Simulation summary

| crystal | space group | case | theory | remark | result |
|---|---|---|---|---|---|
| Mo(N(CH3)2)4 adsorbed on Mo(111) | - | - | rev-vdW-DF2 | this method missed its lab check | adsorption energy (negative values indicate binding) -3.58 eV; formation energy w.r.t. Mo(s) + CH₄(g) + NH₃(g) + H₂(g) 5.62 eV |
| supported Au_4 cluster on bare m-HfO₂(1̄11) | - | lowest-energy 2D structure, lying flat | r2SCAN+rVV10 | the flat form isn't level | minimum intra-cluster Au-Au bond length 2.49 Å; shortest distance to a surface O atom 2.07 Å; cluster net charge from Bader analysis -0.22 e; total Hirshfeld spin moment of the cluster 0.0 μB; adhesion energy from a single-point free-cluster reference at the supported geometry (positive if bound) 4.01 eV |
| 4H-SiC | P6₃mc | nitrogen–nitrogen complex (Nᵢ–Nᵢ), 4H polytype, charge -1, spin 1/2, about C1 symmetry, nucleus: Si with 4 C at 1.85 to 1.90 Å, 2.52 Å from the atom with the most spin | PBEsol on HSE06 geometries | this charge is never the stable one | Voronoi spin population of the atom 0.056 electrons |
| second intermediate in the aqueous cleavage of the Si-O bond of Si(OH)2F-OSi(OH)3 (a cluster model of SiO2) by two HF | - | 3 further explicit waters, etchant at 1 mol/L, its parts already together, associative path; at this point: adduct | B3LYP-D4/C-PCM | - | silicon–oxygen separation along the bond to the leaving group 1.926 Å |
| interstitial H in amorphous In-Ga-Zn oxide (In:Ga:Zn = 2:1:2) | - | mean over sites | r2SCAN + transition-state theory | a learned potential made the glass; not checked against measurements; in r2SCAN it would probably ionise first at some sites | common logarithm of the jump frequency in s⁻¹ for the lowest-barrier H migration step among metal cations, charge state -1, at 100 °C 1.9; common logarithm of the jump frequency in s⁻¹ for the lowest-barrier H migration step among metal cations, charge state -1, at 250 °C 5.2; common logarithm of the jump frequency in s⁻¹ for the lowest-barrier H migration step among metal cations, charge state -1, at 400 °C 7.0 |
| one Ti atom on free-standing monolayer 1T-PtS2 with one S vacancy in the upper face | - | - | HSE06+rVV10 on r2SCAN+rVV10 geometries | not checked against measurements; the top is a crossing of two electronic states; a trap on the path costs more to leave; from below, a trap on the path costs more to leave; assumes that the spin changes freely | top-to-bottom penetration barrier (Eb) from the as-landed adsorbed state 2.29 eV; activation energy for passing through the sheet from below, starting from the landing site 0.65 eV |
| amorphous Al₂O₃ with 7.2 OH per 100 Å² of surface | - | full inhibitor layer of iodoethane (bound by EtI + H* → C2H5* + HI), A = 1.11 nm², θ = 4.5 molecules nm⁻² | HSE06-D3(BJ)//r2SCAN+rVV10 | r2SCAN+rVV10 missed its lab check on layers' densities and losses; one patch of a glass that a learned potential made; the full layer is unfavourable at 200 °C and 100 Pa; the slab has a lower form | mean energy of reaction per molecule 0.33 eV; reaction energy for reinstating the most weakly bound molecule in the layer 0.36 eV |
| the gas-phase protolysis SiH2Cl2 + HI → SiH2ClI + HCl | - | - | CCSD(T)//ωB97X-D3(BJ) | the same calculation in ωB97M-V missed its lab check on activation energies; its basis overbinds saddles with such heavy atoms, so the barrier is probably too low | activation enthalpy ΔH‡ at 298 K for the singlet pathway from isolated reactants 157.5 kJ mol⁻¹ |
| methylated amorphous SiO2 (a model of SiOCH), with 2.8 Si-CH3 and 1.4 OH per nm² | - | reaction HCOOH → O2CH* + H* (by O-H scission, opening one of the surface's Si-O bonds), 1.45 nm² cell | r2SCAN+rVV10 | one patch of a glass that a learned potential made; the slab may have a lower form | H–O separation at the saddle point for the bond that forms 1.00 Å; O–Si separation at the saddle point for the bond that forms 1.76 Å; O–H separation at the saddle point for the bond that breaks 1.60 Å; O–Si separation at the saddle point for the bond that breaks 2.27 Å; lower bound on ν_imag of the transition state 113 cm-1 |
| Si-O bond hydrolysis (Zr silicate cluster: Si(OH)₃-OZr(OH)₃, acid: H₃O⁺, solvent: water) | - | 3 added explicit waters, c(etchant) = 1 mol/L, along the associative path | PBE0-D3(BJ)/SMD//B3LYP-D4 | this method missed its lab check; the change with temperature is unreliable; the metal has fewer neighbors than in many solids, so may react far more easily than its film; the metal may hold too few waters; forms with a further bridge, which can be much lower, were left out | base-10 logarithm of the per-bond Eyring rate in s⁻¹ at 80 °C and an etchant concentration of 1 mol L⁻¹ 1.1; base-10 logarithm of the per-bond Eyring rate in s⁻¹ at 160 °C and an etchant concentration of 1 mol L⁻¹ 3.1 |
| oxygen vacancy near the a-ZrO₂/a-Al₂O₃ interface | - | interface 2, depth 0.3 Å into a-Al₂O₃, CN(Al) = 1, CN(Zr) = 2 | HSE06 | one site in one model; this method missed its lab check | 91Zr isotropic hyperfine interaction at the main spin-bearing atom, charge state +1 -64.6 MHz |
| wurtzite-type GaN with lutetium substituted on 33.3% of the cation sites | - | (0001) film, εxx = εyy = +1%, single SQS cell (Ga₃₂Lu₁₆N₄₈) | LDA | not checked against measurements | lattice parameter a 3.360 Å; c lattice parameter 5.157 Å |
| low-density a-InGaZnO₄ (ρ = 5.53 g/cm³) | - | Zn atom (bonded to 4 O; 3.71 Å from the defect) at interstitial H (charge -1; as a hydroxyl; nearest metals Zn at 2.5 Å, Zn at 2.5 Å, Zn at 2.7 Å, Zn at 3.2 Å and Zn at 3.6 Å) | r2SCAN | not checked against measurements; a learned potential made the glass; it may ionize in a larger cell; metals trap two of the electrons, and in HSE06 such forms are almost never as stable as charge +1; includes a lasting rearrangement of the glass; without the cell's charged background, about 0.2 eV higher per unit of positive charge; with the core hole its sign may differ | initial-state Zn 1s core-level shift (CLS) from the mean Zn binding energy in the defect-free film -0.28 eV; initial-state zinc 1s core-electron binding energy minus that of the same atom without the defect -0.23 eV |
| polar orthorhombic (Pca21) Hf0.5Zr0.5O2 with Ba on 3.12% of the cation sites and compensating vacancies on 1.56% of the O sites | - | (111) film at +2% biaxial strain, one quasi-random Zr16Hf15BaO63 cell, single domain, axis 1 the long one and 3 along the polarization as counted from fluorite | r2SCAN+rVV10 | not checked against measurements | piezoelectric stress coefficient e33 -1.46 C/m²; piezoelectric stress coefficient e31 -2.42 C/m²; piezoelectric stress coefficient e32 -1.94 C/m²; piezoelectric stress coefficient e15 -0.45 C/m²; piezoelectric stress coefficient e24 0.57 C/m² |
| SiC on tetragonal WSi₂(112) with Si termination | - | - | rev-vdW-DF2 | the surface itself rearranges | shortest adsorbate-to-substrate C–Si bond distance 1.83 Å; shortest adsorbate-to-substrate C–W bond distance 2.29 Å; shortest bond from adsorbate Si to surface Si 2.44 Å; shortest adsorbate-to-substrate Si–W bond distance 2.74 Å; intramolecular C–Si bond length of the adsorbed species 1.90 Å |
| anatase (TiO₂) | - | interstitial copper (Cuᵢ) diffusion, path: the lowest for long-range travel, charge +2 | PBEsol | not checked against measurements | migration energy 0.81 eV; volume of migration, defined as +∂Em/∂p 1.3 Å³ |
| gas-phase dissociative electron attachment e⁻ + InCl2(OPh) → InCl(OPh)⁻ + Cl | - | - | B2GP-PLYP-D3(BJ)//ωB97X-D3(BJ) | not checked against measurements | thermochemical threshold at 0 K 0.16 eV |
| an isolated pair of neutral Mg and Tc atoms | - | lowest electronic state found, head-on collision, by centre-of-mass energy | scalar-relativistic PBE0 | not checked against measurements | closest-approach distance at 1000 eV 0.502 Å; closest-approach distance at 3000 eV 0.332 Å |
| the gas-phase dissociation CF3C≡CH → CF3CC + H | - | parent molecule: 3,3,3-trifluoropropyne | PBE0-D3(BJ)//ωB97X-D3(BJ) | not checked against measurements | bond cleavage energy at 0 K 5.69 eV |
| amorphous In-Ga-Zn oxide (In:Ga:Zn = 1:3:6) | - | Zn atom (bonded to 3 O and 1 H; to 4 O without the defect; 1.74 Å from the defect) at an O vacancy holding one H (charge +1; as H on metal; the missing O was bonded to 1 Ga and 2 Zn; nearest metals Ga at 1.8 Å, Zn at 1.9 Å, Zn at 2.3 Å, Zn at 2.6 Å and Ga at 3.3 Å) | r2SCAN | such values missed their lab check; a learned potential made the glass | nuclear quadrupole coupling constant C_Q of ⁶⁷Zn -27.2 MHz; EFG tensor asymmetry 0.22 |
| dissociative electron attachment to gas-phase LaI₃ yielding LaI₂⁻ + I | - | - | CCSD(T)//ωB97X-D3(BJ) | not checked against measurements | thermochemical threshold at 0 K 2.18 eV |
| adsorbed HfCl₄ on hydroxylated bixbyite-type In₂O₃(111), 3.4 bridging OH/nm² | - | non-dissociative adsorption, θ = 0.56 nm⁻² | HSE06-D3//r2SCAN+rVV10 | not checked against measurements; at best metastable, as a reacted form is lower in r2SCAN+rVV10; a bond of the surface opens | E_ads (negative for stable adsorption) -3.31 eV |
| gaseous Mo(NH3) | - | name: amminemolybdenum | ωB97M-V//ωB97X-D3(BJ) | a ground state's spin is unsure | energy change on structural relaxation of the cation after vertical ionization -0.21 eV |
| electron-impact polar dissociation of Cu(NH₃) gas to Cu⁻ + NH₃⁺ | - | - | CCSD(T)//ωB97X-D3(BJ) | not checked against measurements | thermochemical threshold at 0 K 9.48 eV |
| aqueous cleavage of the Ge-O bond of GeH(GeH3)2-OH (a cluster model of germanium) by F⁻ | - | 3 added explicit waters, c(etchant) = 1 mol/L, along the associative path | ωB97M-V/C-PCM//B3LYP-D4 | this method missed its lab check; in ωB97M-V/SMD it lies below a neighboring minimum, so is no barrier from that side | G_rel of the 2nd TS (H transfer, 25 °C, reference: reactants at infinite separation) 63.9 kJ mol⁻¹ |
| two-atom system of uncharged B and N in free space | - | unrestricted formalism, lowest electronic state obtained | scalar-relativistic r2SCAN | spin-contaminated, so the true ground state's may differ | net number of unpaired electrons at 0.07 Å 0.00; net number of unpaired electrons at 0.1 Å 0.00; net number of unpaired electrons at 0.15 Å 0.00; net number of unpaired electrons at 0.9 Å 0.00; net number of unpaired electrons at 1 Å 0.00; net number of unpaired electrons at 1.1 Å 0.00 |
| hydrogen interstitial defect in a-In-Ga-O, In/Ga = 3/1 | - | Δμ = 0 relative to ½H₂, EF = CBM, sample 7 with 180 atoms | HSE06 (relaxed in HSE06) | a learned potential made the glass; not checked against measurements; includes a lasting rearrangement of the glass | formation energy E_f at the most favorable site for OH with two neighboring trapped electrons at charge -1 0.32 eV |
| amorphous In-Ga-Zn-O (In:Ga:Zn = 1:3:2) | - | Ga atom (bonded to 4 O; 3.94 Å from the defect) at an O vacancy holding one H (charge -1; as H on metal; the missing O was bonded to 2 In, 1 Ga and 1 Zn; nearest metals In at 2.0 Å, In at 2.2 Å, Ga at 2.2 Å, Zn at 2.3 Å and Ga at 3.5 Å) | r2SCAN | such values missed their lab check; a learned potential made the glass; metals trap two of the electrons, and in HSE06 such forms are almost never as stable as charge +1 | NQCC C_Q for Ga-71 10.8 MHz; EFG tensor asymmetry 0.83 |
| substitutional Sn on the S site in a freestanding puckered SnS monolayer | - | - | r2SCAN+rVV10 | not checked against measurements | formation energy when neutral (from α-Sn and α-S) 2.76 eV; ΔEf, neutral charge state, Sn-rich conditions 1.99 eV; ΔEf, neutral charge state, S-rich conditions 3.53 eV |
| [Cu(C₃H₄N₂)(OH)] (solvent: water) | - | linear, singlet, ligand bound by 1 ring N, protonated at ring N; ligand, in any protonation state: imidazole | B3LYP-D4/C-PCM with no outer waters | - | d(N–H) of the most positively charged hydrogen 1.019 Å; ZPE correction 224.3 kJ mol⁻¹; coordination number of copper 2 |
| Zn adatom on Ru(0001) | - | - | r2SCAN+rVV10//rev-vdW-DF2 | the same calculation in rev-vdW-DF2 missed its lab check | adsorption energy (negative values indicate binding) -2.07 eV; formation energy with solid elemental Zn as reference -0.40 eV |
| Cl adatom on hydroxylated monoclinic ZrO₂(001) with 7.5 bridging OH per nm² | - | adsorbate density 0.93 nm^-2 | r2SCAN+rVV10 | - | shortest Cl(adsorbate)-Zr(surface) bond length 2.63 Å; smallest H-acceptor separation among surface-donated O-H···Cl hydrogen bonds 2.25 Å |